LiTlBr2Cl2 (Cm), 1 + 1 superlattice; rev-vdW-DF2; conduction-band effective mass 0.36 m_0
indium(I) bromide (InBr) (Fm-3m); TASK; conduction-band effective mass 0.31 m_0
Au1 La2 Li1 O2 Te2 (P-4m2); vdW-DF2 (remark: doubtful); conduction-band effective mass 0.23 m_0
Mg2 N3 P1 (Cmc21); GGA-PBEsol; conduction-band effective mass 0.39 m_0
Y2TaNbO8 (P2/c), 2 + 2 superlattice; r²SCAN; conduction-band effective mass 2.05 m_0
3C-silicon carbide; WC+SOC; conduction-band effective mass 0.29 m_0; vs measured: electron mass 0.32 m_e (3C, conductivity)
Cd1 Mg1 Se4 Zn2 (Pmm2); r²SCAN; conduction-band effective mass 0.14 m_0
Pb2 S1 Se2 Sn2 Te1 (Cm), 1/1 superlattice; GLLB-SC; conduction-band effective mass 0.23 m_0
Al1 Ga1 N4 Sc2 (Pm), 1/1 superlattice; GGA-PBEsol; conduction-band effective mass 0.34 m_0
As1 Sb1 Si1 Zn1 (Pc), 2/2 superlattice; GGA-PBEsol; conduction-band effective mass 0.06 m_0
Ag1 S2 Sc1 (I-42d); TASK; conduction-band effective mass 1.12 m_0
Sb1 Se1 Te1 (C2/m); GGA-PBEsol (remark: doubtful: the gap is so narrow that the bands may be inverted); conduction-band effective mass 0.15 m_0
AgAlGaS3Br (Cm), 1 + 1 superlattice; r²SCAN; conduction-band effective mass 0.25 m_0
Al1 Cu2 In1 S2 Te2 (P1); AM05; conduction-band effective mass 0.12 m_0
As1 Cd1 P1 Si1 (P-4), 2/2 superlattice; GGA-PBEsol; conduction-band effective mass 0.37 m_0
Se2 Sr1 Te1 (P-421m); GGA-PBEsol (remark: doubtful); conduction-band effective mass 0.25 m_0
As2 Au3 Cs1 K1 Rb1 (R3m), 1/1 superlattice; r²SCAN; conduction-band effective mass 0.30 m_0
Al4 S1 Se3 Te2 (Cm); r²SCAN (remark: doubtful); conduction-band effective mass 0.42 m_0
YScC3N6 (P21/m), 2 + 2 superlattice; GGA-PBEsol; conduction-band effective mass 0.90 m_0
Fe4 Ge1 Si1 Ti2 (P4/mmm), 3/3 superlattice; GGA-PBEsol (remark: doubtful: the gap is so narrow that the bands may be inverted); conduction-band effective mass 0.95 m_0
K2AlInSb2 (P2/m), 2 + 2 superlattice; r²SCAN; conduction-band effective mass 0.21 m_0
CdZnS2 (R3m); r²SCAN; conduction-band effective mass 0.17 m_0
As1 P1 Rb2 Zn2 (P-6m2), 1/1 superlattice; rMS-RPBEl; conduction-band effective mass 0.08 m_0
BGe2As (I-42d); r²SCAN; conduction-band effective mass 0.28 m_0
Cl1 I1 O4 Pb1 Sb2 Sn1 (Amm2), 1/1 superlattice; HSE (remark: doubtful: the result may have an error that comes from the set-up or the analysis); conduction-band effective mass 0.44 m_0
As4 Cd1 Zn1 (P2221), 2/2 superlattice; OFR2; conduction-band effective mass 0.20 m_0
delafossite cuprous aluminate (R-3m); r²SCAN; conduction-band effective mass 0.72 m_0
Ni1 O4 Pt1 (P-3m1), 2/2 superlattice; r2SCAN+rVV10; conduction-band effective mass 1.27 m_0
Ge1 S4 Sn1 (I-4), 1/1 superlattice; HSE; conduction-band effective mass 0.42 m_0
Ag2 Al1 Ga1 S4 (I-4), 1/1 superlattice; r²SCAN; conduction-band effective mass 0.22 m_0
scheelite-type BaMoO4 (I41/a); GGA-PBEsol (remark: doubtful); conduction-band effective mass 2.23 m_0
Ba1 Cs1 Sb1 (P4/nmm); r²SCAN; conduction-band effective mass 0.29 m_0